First-principles data

* Zr8Au (101) in I4/mmm, thickness t = 11.6 Å: HISS DOS near EF (about ±0.2 eV) 0.854 states/eV per atom